{"compound": "Si–Sn oxidation by HO₂⁻(aq) in SiGeSn modeled as the SiF₃-SnH₃ cluster", "system": "3 extra explicit H2O, [etchant] = 1 M, multistep oxidation pathway", "method": "ωB97M-V/C-PCM//B3LYP-D4", "remark": "this method missed its lab check", "Gibbs energy of the seventh transition state relative to the separated reactants (Sn-O forms, Si-Sn breaks, O-O breaks and 3 H transfers, 25 °C) [kJ/mol]": -36.2}